Compound & Space group & Functional & Result \\
\hline
CaAu4In & #63 & DFT-r2SCAN & mean Bader charge (Ca) 1.46 e; mean Bader charge (Au) -0.54 e; mean Bader charge (In) 0.71 e \\
GdZnGe & #194 & DFT-r2SCAN & mean Bader charge (Gd) 1.53 e; mean Bader charge (Zn) -0.31 e; mean Bader charge (Ge) -1.22 e \\
Ti5B6 & #65 & DFT-r2SCAN & mean Bader charge (Ti) 1.37 e; mean Bader charge (B) -1.14 e \\
ScCu2Zn9 & I41/amd & DFT-r2SCAN & mean Bader charge (Sc) 1.57 e; mean Bader charge (Cu) -0.35 e; mean Bader charge (Zn) -0.10 e \\
Zr5TiAu2 & P-4m2 & DFT-r2SCAN & mean Bader charge (Zr) 0.80 e; mean Bader charge (Ti) 0.78 e; mean Bader charge (Au) -2.39 e \\
NaCrZr2F11 & #12 & r²SCAN+U & mean Bader charge (Na) 0.92 e; mean Bader charge (Cr) 1.67 e; mean Bader charge (Zr) 2.90 e; mean Bader charge (F) -0.76 e \\
MgPd3Zn2 & #123 & DFT-r2SCAN & mean Bader charge (Mg) 1.58 e; mean Bader charge (Pd) -0.83 e; mean Bader charge (Zn) 0.46 e \\
BaVOF4 & #29 & r²SCAN+U & mean Bader charge (Ba) 1.76 e; mean Bader charge (V) 2.32 e; mean Bader charge (O) -1.07 e; mean Bader charge (F) -0.75 e \\
MgScHf2N4 & #74 & DFT-r2SCAN & mean Bader charge (Mg) 1.72 e; mean Bader charge (Sc) 1.81 e; mean Bader charge (Hf) 2.24 e; mean Bader charge (N) -2.01 e \\
La2Co4Ge3Sb & P4mm & DFT-r2SCAN & mean Bader charge (La) 1.52 e; mean Bader charge (Co) -0.21 e; mean Bader charge (Ge) -0.54 e; mean Bader charge (Sb) -0.59 e \\
Ba2SiO2S2 & P21/m & DFT-r2SCAN & mean Bader charge (Ba) 1.56 e; mean Bader charge (Si) 3.03 e; mean Bader charge (O) -1.61 e; mean Bader charge (S) -1.47 e \\
Hf3Cu4Ge2 & #189 & DFT-r2SCAN & mean Bader charge (Hf) 1.53 e; mean Bader charge (Cu) -0.47 e; mean Bader charge (Ge) -1.36 e \\
CdAlRhO4 & P4122 & DFT-r2SCAN & mean Bader charge (Cd) 1.29 e; mean Bader charge (Al) 2.58 e; mean Bader charge (Rh) 1.31 e; mean Bader charge (O) -1.29 e \\
K2CdHfTe4 & #10 & r²SCAN+rVV10 & mean Bader charge (K) 0.78 e; mean Bader charge (Cd) 0.71 e; mean Bader charge (Hf) 1.91 e; mean Bader charge (Te) -1.05 e \\
C26H22N4O10Zn2 & #2 & r²SCAN+rVV10 & mean Bader charge (N) -1.34 e; mean Bader charge (H) 0.10 e; mean Bader charge (Zn) 1.36 e; mean Bader charge (C) 0.50 e; mean Bader charge (O) -1.25 e \\
C12H9BrClN3O4 & P-1 & r²SCAN+rVV10 & mean Bader charge (C) 0.32 e; mean Bader charge (H) 0.26 e; mean Bader charge (O) -0.88 e; mean Bader charge (N) -0.78 e; mean Bader charge (Br) -0.03 e; mean Bader charge (Cl) -0.23 e \\